Simulation summary

| Formula | Symmetry | Case | Method | Result |
|---|---|---|---|---|
| Zn$_2$RhTi$_3$ | P4mm, No. 99 | - | DFT-HSE06 | density of states within about 0.2 eV of the Fermi energy 0.412 states/eV per atom |
| Bi$_3$Pd$_2$Sr$_2$ | - | (100)-cut slab, ~11 Å thick, indexed on the ordered crystal's axes | TM | work function 3.07 eV |